DFT results

DFT (r2SCAN) predicts that an O atom (bonded to 1 In, 1 Ga and 1 Zn; 3.49 Å from the defect) at an O vacancy holding one H (charge +1; as H on metal; the missing O was bonded to 1 In, 1 Ga and 1 Zn; nearest metals Ga at 1.5 Å, Zn at 2.4 Å, In at 3.3 Å, Zn at 3.4 Å and Zn at 3.4 Å) in reduced-density amorphous InGaZnO4 (ρ = 5.24 g cm⁻³) (remark: such values missed their lab check; a learned potential made the glass) has a quadrupole coupling C_Q of ¹⁷O of 5.06 MHz and a field-gradient asymmetry η of 0.23.